With r2SCAN+rVV10, we obtain for strontium-doped HfO2 in the polar Pca2_1 phase, Sr on 6.25% of cation sites with compensating V_O on 3.12% of O sites (clamped to the polar phase's (111) plane at +2% biaxial strain, in its own lowest orientation, one quasi-random Hf30Sr2O62 cell) (remark: the best-oriented polar phase is strongly distorted) a Bader charge of Sr (average) of 1.60 e, a Bader charge of Hf (average) of 2.72 e and a Bader charge of O (average) of -1.37 e.
Calculations on near-interface H interstitial in HfO2/Ge(001) (0.1 Å into the Ge from interface 2, the lower (001) face of Ge against HfO2, bonded to 1 O at charge +1, bonded to 1 O at charge -1) with TASK (remark: one site in one model; a metastable level in HSE06; includes a wider rearrangement of the stack; the H stays a proton, with its electrons on the stack's own atoms; the same calculation in HSE06 missed its lab check) yield a 0/-1 CTL with respect to the VBM of Ge of 0.44 eV.
With DD-r2SCAN, we obtain for Bi incorporated on the Al sublattice in rhombohedral perovskite LaAlO$_3$ (spin-polarized, total moment 1 μB at charge state +1 and 0 μB at charge state 0) (remark: one charge is never the lowest (negative U); such barriers missed their lab check, and real ones can be far lower) a ΔE_b for electron capture, q = +1 (classical, from potential energy curves along the configuration coordinate) of 1.22 eV, a Marcus barrier for electron capture in charge state +1 of 0.50 eV, a hole capture barrier E_b (classical, CCD, initial charge state q = 0) of 1.31 eV and a hole capture barrier from Marcus theory (initial charge state 0) of 0.87 eV.
With harmonic transition-state theory on RPBE//rev-vdW-DF2, we obtain for the splitting of surface-bound Ta(CH3)3Cl2 into adsorbed Ta(CH3)3Cl and one chlorine adatom on the aluminum-terminated (110) face of Al3Ta precovered with 17.2 hydrogen atoms per square nanometer (1.4 nm² cell) (remark: the barrier may be too high, as the path starts above the reactants' lowest state; the surface itself rearranges; the layer rearranges into a higher form than its reference, and a lower one may exist; the search may have missed a lower arrangement of the layer; may include a further rebuilding of the surface; any barrier to entering the layer is left out; may be too fast, as any rise to the separated fragments isn't counted) a base-10 logarithm of the reaction probability per incident gas molecule at 300 °C, if not blocked by the layer of -18.5.
With r²SCAN, we obtain for Li(Ni) in Ni3Si (space group Pm-3m) a net Bader charge of lithium of 0.82 e, an atomic magnetic moment of lithium of 0 μB, a V_rel of 0.3 Å^3, a shortest Li-Ni interatomic distance of 2.42 Å and a shortest Li-Si interatomic distance of 2.51 Å.
With r2SCAN+rVV10, we obtain for the reaction Si-O + H2S → Si-SH + H-O of one molecule with one Si-O bond in HfSiO4 glass (at one 1.62 Å bond picked as typical, with the attacked Si bonded to 4 O, and the leaving O to 2 Si at an angle of 138° to the bond) (remark: this method missed its lab check on reaction energies; a learned potential made the glass; other bonds change too; the search is unsure in glasses with a metal) an energy of the product minus that of the free molecule plus the empty glass of 0.82 eV.
Calculations on Ag(Ti) in tetragonal BaTiO3 with HSE (remark: the perfect host is probably unstable at 0 K; less sure for a partly filled d or f shell; a charge may not be stable; the host's gap is unsure) yield a (+/0) CTL above the VBM of 0.38 eV, a (+/0) CTL below the CBM of 2.97 eV, a (0/-) CTL above the VBM of 0.44 eV and a (0/-) CTL below the CBM of 2.90 eV.
With r2SCAN+rVV10, we obtain for a neutral Si atom on In's site in InP(110) clean surface (1.47 nm² cell) (remark: this method missed its lab check; may include the trapping of the dopant's carrier) a ΔE_seg(L6→L1, the top layer), negative for favourable segregation of -0.83 eV, an E_seg (layer 6 → layer 2), negative if favorable of -0.70 eV, a ΔE_seg(L6→L3), negative for favourable segregation of -0.46 eV and a segregation energy to the 4th atomic layer from the 6th (negative = energetically favored) of -0.19 eV.
With r²SCAN, we obtain for Mg on In's site in bixbyite In2O3 (space group Ia-3) (on the In site with 6 O neighbours at a mean 2.19 Å, net spin 2 μB at charge +1 and 1 μB at charge 0) (remark: the same atoms are lower as another defect; one charge would lose its carrier to a band; from an extrapolated curve; such values missed their lab check) a Franck–Condon relaxation energy in charge state +1 after a vertical transition from charge state 0 of 0.26 eV and a S (q = +1, from the q = 0 geometry) of 4.7.
With r²SCAN, we obtain for Si3Ge (space group P-4m2) in which Zn replaces 6.25% of the Ge atoms (7.5×10²⁰ cm⁻³) (ordered alloy, periodic array of neutral dopants, at the undoped r2SCAN lattice, no spin-orbit coupling) (remark: not checked against measurements; the band is ill-defined at some k-points; the Fermi level is uncertain) a valence band maximum relative to the Fermi level of 0.414 eV and an ε_c − ε_F of 0.816 eV.
With PBEsol on HSE06 geometries, we obtain for the (S(O) + Hf(Si)) complex in low quartz (SiO2) (charge +1, spin 1/2, about C1 symmetry, nucleus: Hf with 5 O at 1.89 to 2.54 Å and 1 S at 2.74 Å, part of the defect, 2.74 Å from the atom with the most spin) (remark: the isotropic part lacks core polarization) a ¹⁷⁷Hf isotropic hyperfine parameter a_iso of -16.5 MHz and a dipolar ¹⁷⁷Hf hyperfine coupling constant T (A∥ = a_iso + 2T) of -0.32 MHz.
Calculations on an O atom (in ClMoO2; bonded to Mo) of reacted MoO2Cl2 (split into ClMoO2 (on O and Ti) and Cl (on Ti)) on pristine rutile TiO2(110) (coverage 0.87 per nm²) with PBEsol ΔSCF on r2SCAN+rVV10 geometries (remark: not checked against measurements; other products may be lower) yield a ΔBE(O 1s) vs. O bonded to Mo in MoO2Cl2(g) of -1.37 eV.
With ωB97X-D3(BJ), we obtain for the protonolysis reaction WO2ClI(g) + HI(g) → WO2I2(g) + HCl(g) a R_W–Cl (reacting bond in reactant 1) of 2.25 Å, a Mayer bond order in reactant 1 of the W–Cl bond involved in the reaction of 1.09, a Hirshfeld stockholder charge of the first reactant's tungsten atom of 0.70 e, a length of the reacting H–I bond in the second reactant of 1.61 Å and a MBO of the reacting H–I bond in reactant 2 of 0.99.
Calculations on the (Sc(Si) + Mg(Si)) complex in 4H-SiC (4H polytype, charge 0, spin 3/2, on the hexagonal site of Si and the quasi-cubic site of Si, about Cs symmetry, nucleus: C with 3 Si at 1.85 to 1.86 Å and 1 Mg at 2.11 Å, 3.29 Å from the atom with the most spin, mean of 2 alike) with PBEsol on HSE06 geometries (remark: the ground state is unsure) yield a ¹³C isotropic hyperfine parameter a_iso of 6.96 MHz, a dipolar ¹³C hyperfine coupling constant T (A∥ = a_iso + 2T) of 9.35 MHz and an atomic spin population (Voronoi partitioning) of 0.318 electrons.
With optB88-vdW//rev-vdW-DF2, we obtain for the fragmentation of the cyclic adsorbate C(CH2CH3)(SiCl2)CHCHCHCH into ethyl-Cp and SiCl2 adspecies on the cobalt/silicon-terminated (110) facet of CoSi2 (remark: the same calculation in rev-vdW-DF2 missed its lab check) a forward barrier E_a,fwd, referenced to the adsorbed reactant of 0.66 eV.
With r²SCAN, we obtain for a Zn atom (bonded to 4 O; 2.57 Å from the defect) at interstitial H (charge -1; as a hydroxyl; nearest metals Zn at 2.3 Å, Zn at 2.4 Å, Zn at 2.6 Å, Zn at 2.7 Å and Ga at 3.0 Å) in gallium zinc oxide (amorphous, 1 Ga per 2 Zn) (remark: such values missed their lab check; a learned potential made the glass; metals trap two of the electrons, and in HSE06 such forms are almost never as stable as charge +1; includes a lasting rearrangement of the glass; the sign means little, as η is near 1) an electric quadrupole interaction constant C_Q(⁶⁷Zn) of -30.1 MHz and an asymmetry η_Q of the quadrupole coupling tensor of 0.99.
Calculations on the (Zn(Al) + Zn(Al)) complex in wurtzite AlN (charge +1, spin 3/2, about Cs symmetry, nucleus: N with 2 Al at 1.86 to 1.92 Å and 2 Zn at 1.99 Å, 3.27 Å from the atom with the most spin) with HSE yield a N_p↑ − N_p↓ in the atom's PAW sphere of 0.377 electrons.
Calculations on Pd(i) in ZrSiO4 (space group I4_1/amd) with DD-RSH-CAM yield a Pd–Si nearest-neighbour bond length for charge -3 of 2.22 Å.
With ωB97M-V/SMD//B3LYP-D4, we obtain for the first transition state (TS1) along the pathway by which H3PO4 breaks the Zr–O bond of Zr(OH)3-OZr(OH)3 (a cluster representing ZrO2) in water (4 further explicit waters, etchant at 1 mol/L, a path on which the metal first binds the new group; at this point: Zr-O forms) a Wiberg bond order (WBO) of the zirconium–oxygen bond to the leaving group of 0.45, an IAO partial charge of the central Zr of 1.75 e, a q_IAO(leaving O) of -0.82 e and a Wiberg bond order (WBO) of the forming zirconium–oxygen bond of 0.10.
With r2SCAN on r2SCAN+rVV10 geometries, we obtain for γ-InSe:Cl (R3m) with 3.12% of Se replaced by Cl (5.3 × 10^20 cm^-3) (bulk layered crystal, periodic array of neutral dopants, site beside 3 In (in its layer's upper half, along z), at the undoped r2SCAN+rVV10 lattice, no spin-orbit coupling) (remark: the same calculation in HSE06 missed its lab check) a theoretical change in the gap between the host-like VBM and CBM on doping of -0.028 eV.
Calculations on N on Si's site with added H near the interface of nitrided SiO2 on 4H-SiC(11-20) (2.3 Å into the 4H-SiC from interface 1) with TASK (remark: one site in one model; the passivant doesn't stay bonded at the defect; includes a wider rearrangement of the stack; its depth differs with its charge; the same calculation in HSE06 missed its lab check) yield an ε(+2/0) − E_VBM, 4H-SiC of 0.65 eV.
With HSE, we obtain for vanadium at the aluminum position in α-Al2O3 (space group R-3c) (in its lowest form at each charge) (remark: the supercell may bias an open shell's anisotropy; not checked against measurements) a change in defect formation energy at -1.5% volumetric strain under hydrostatic deformation, charge state +1, Fermi level at the VBM of 75 meV, a change in defect formation energy at +1.5% volumetric strain under hydrostatic deformation, charge state +1, Fermi level at the VBM of -72 meV, a formation enthalpy change of the defect in charge state +1 with -2% equibiaxial strain in the (001) plane, Fermi energy at the valence-band edge of 202 meV, a formation enthalpy change of the defect in charge state +1 with +2% equibiaxial strain in the (001) plane, Fermi energy at the valence-band edge of 17 meV, an E_form(ε = -1%) − E_form(ε = 0), uniaxial σ ∥ [100], q = +1, E_F = E_V, lowest-energy orientation of 18 meV and an E_form(ε = +1%) − E_form(ε = 0), uniaxial σ ∥ [100], q = +1, E_F = E_V, lowest-energy orientation of -12 meV.
Calculations on the reaction Ru(PhEt)(chd)* → Ru(cyclo[C(CH2CH2)CHCHCHCHCH])(chd)* + H* on Ru(10-15) precovered with 5.9 O per nm² (1.69 nm² cell, PhEt: ethylbenzene, chd: 1,3-cyclohexadiene) with r2SCAN+rVV10//rev-vdW-DF2 (remark: the same calculation in rev-vdW-DF2 missed its lab check on clean surfaces' barriers; the layer rearranges into a higher form than its reference, and a lower one may exist; the search may have missed a lower arrangement of the layer) yield an apparent activation barrier, referenced to the gas-phase reactant of -3.16 eV.
Calculations on the reaction SiH3SiH2* → SiH3* + SiH2* on Si-terminated Mo3Si(110) precovered with 5.9 O per nm² (1.35 nm² cell) with optB88-vdW//rev-vdW-DF2 (remark: the same calculation in rev-vdW-DF2 missed its lab check on clean surfaces' barriers; the layer rearranges into a higher form than its reference, and a lower one may exist) yield a reverse activation barrier from the separately adsorbed products of 0.60 eV and a ΔE_TS relative to the clean surface (gas-phase reference for both) of 0.30 eV.
Calculations on an ordered monolayer of the thiol C11H24S (R-SH → RS* + ½ H2, R = undecyl) on clean aluminum (111) surface (3.63 molecules per nm², 1 per cell) with BEEF-vdW on rev-vdW-DF2 geometries (remark: not checked against measurements) yield a surface work function prior to functionalisation of 4.28 eV.
Calculations on an O vacancy near the SiO2/Al0.25Ga0.75N interface, polar faces of Al0.25Ga0.75N (1.1 Å into the amorphous SiO2 from interface 2, the N face, (000-1), of Al0.25Ga0.75N against SiO2, total charge 0, reaction: Si-Si + H2O → Si-OH + H-Si) with r2SCAN + transition-state theory with a kT/h prefactor (remark: one path at one site in one model; the bonds that change differ from those named; an end point may not be fully relaxed; more than one step, with one saddle converged; the reactants have a lower arrangement; not checked against measurements) yield a log10(k_f/s⁻¹) with zero-point energy correction at 125 °C of -7.8 and a log10(k_f/s⁻¹) with zero-point energy correction at 400 °C of 0.9.
With PBEsol on rescaled r2SCAN geometries, we obtain for (10-10) cleavage through a layer of interstitial Li in GaN (space group P6_3mc) (wurtzite structure, 1.51 Li per nm² or 1 per 4 primitive cells of the plane, neutral cell, cut between atomic planes 1.84 Å apart, with Ga and N outermost on both sides) (remark: not checked against measurements; may be of another magnetic state) an E_seg per Li atom (bulk → relaxed cleavage surface, negative values weaken cohesion) of -2.40 eV, a relative change in relaxed W_sep vs. the pure crystal of -16.4 % and an energy per unit cross-sectional area to cleave into two relaxed surfaces of 2.97 J m⁻².
With RPBE ΔSCF on r2SCAN+rVV10 geometries, we obtain for a Ti atom (in C6H18N3Ti; bonded to 3 N, and to 2 Co of the surface) of the adsorbed product of the step Ti(NMe2)4 → Ti(NMe2)3* + NMe2* on bare Co(0001) (coverage 1.19 per nm²) (remark: its lab check passed, but had no case like this; its calibration, in a metal, may not carry over; the product may have lower forms; less sure for a transition metal in a compound) a Ti 2p3/2 binding energy (referenced to the Fermi level, calibrated to one measured line) of 454.74 eV.
With PBEsol on r2SCAN geometries, we obtain for Bi migration by the vacancy mechanism in Nb4N3 (space group I4/mmm) (on Nb's site, paired with a vacancy of Nb) (remark: not checked against measurements; the host rearranges differently round the pair and the lone vacancy) an impurity–vacancy binding energy (positive if attractive) of 2.04 eV.
With PBEsol on HSE06 geometries, we obtain for the (v(O) + Mg(Hf)) complex in polar orthorhombic HfO2 (space group Pca2_1) (charge -1, spin 1/2, on the O site with 3 Hf at a mean 2.10 Å, about C1 symmetry, nucleus: Hf with 7 O at 2.04 to 2.27 Å, 3.52 Å from the atom with the most spin) (remark: the electron may be partly the host's own) an atomic spin population (Voronoi partitioning) of 0.009 electrons.
With r²SCAN, we obtain for an In atom (bonded to 5 O and 1 H; to 6 O without the defect; 2.08 Å from the defect) at an O vacancy holding two H (charge 0; as two H on metals; the missing O was bonded to 2 In and 2 Zn; nearest metals Zn at 2.0 Å, In at 2.1 Å, Zn at 2.5 Å, In at 2.7 Å and In at 3.4 Å) in indium zinc oxide (amorphous, 1 In per 1 Zn) (remark: not checked against measurements; a learned potential made the glass; the structure isn't a minimum in HSE06; with the core hole its sign may differ) an initial-state In 1s core-level shift (CLS) from the mean In binding energy in the defect-free film of 0.29 eV and an In 1s binding energy shift in the initial-state approximation, relative to the same atom without the defect of 0.36 eV.
With r2SCAN+rVV10 on rev-vdW-DF2 geometries, we obtain for an ordered monolayer of the phosphonic acid C8H19O3P (R-PO(OH)2 → RPO3H* + ½ H2, R = octyl) on clean platinum (111) surface (3.75 molecules per nm², 1 per cell) (remark: this kind of calculation missed its lab check; such changes were mostly too negative) an overlayer-induced change in work function ΔW of -1.76 eV.